r²SCAN with HSE06 band edges gives a F vacancy (V_F) in trigonal caesium hexafluorozirconate (Cs₂ZrF₆) (P-3m1, trigonal) an emission width at 300 K (hole capture at charge 0) of 0.75 eV.
r²SCAN with HSE06 band edges gives In on Zn's site in ZnCN2 (I-42d) an emission width at 300 K (hole capture at charge -1) of 0.67 eV.
r²SCAN with HSE06 band edges gives a Rb-on-Tm antisite defect (Rb_Tm) in rhombohedral TmRbO₂ (R-3m, rhombohedral) (remark: further charges may be stable) an emission width at 300 K (electron capture at charge -1) of 0.57 eV.
r²SCAN+rVV10 with HSE06 band edges predicts that an As-on-Se antisite defect (As_Se) in monoclinic diarsenic triselenide (P2₁/c, monoclinic) (Wyckoff 4e, x = 0.13, y = 0.62, z = 0.6) (remark: further charges may be stable) has an emission width at 300 K (electron capture at charge 0) of 0.28 eV.
r²SCAN with HSE06 band edges gives Cl on O's site in Hf3O3N2 (Cmcm) (site 8f at 0 0.04 0.12) an emission width at 300 K (hole capture at charge 0) of 0.60 eV.
r²SCAN with HSE06 band edges gives interstitial Cr in beta-Ga2O3 (C2/m) (remark: further charges may be stable) an emission width at 300 K (electron capture at charge +4) of 0.69 eV.
r²SCAN with HSE06 band edges predicts that Pr replacing Sr (Pr_Sr) in monoclinic Zr₃Sr₂O₈ (C2/m, monoclinic) (remark: further charges may be stable) has an emission width at 300 K (hole capture at charge 0) of 0.63 eV.
r²SCAN with HSE06 band edges gives Sn vacancy in Sr6SnO8 (Fm-3m) an emission width at 300 K (electron capture at charge -1) of 0.46 eV.